We ran DFT (PBE) on HfSi in Cmmm and found that its average DOS within approximately ±0.2 eV of the Fermi level is 0.465 states/eV per atom.
We ran DFT (PBE) on HfRuTiN3 in P3m1 and found that its average DOS within approximately ±0.2 eV of the Fermi level is 0.446 states/eV per atom, its direction-averaged Drude plasma frequency is 4.322 eV, its basal-plane Drude plasma energy ħω_p is 4.007 eV, its ωp ∥ c is 4.891 eV, its ρ0λ averaged over transport directions is 11.69 10⁻¹⁶ Ω m² and its in-plane ρλ product is 12.85 10⁻¹⁶ Ω m².
We ran DFT (PBE) on a 2D sheet of TaS₂ and found that its average DOS within approximately ±0.2 eV of the Fermi level is 0.758 states/eV per atom and its average in-plane Young's modulus of the sheet is 103.0 N/m.
When PtSSe in P6̄m2 is calculated with DFT-LDA, the average DOS within approximately ±0.2 eV of the Fermi level is 0.551 states/eV per atom.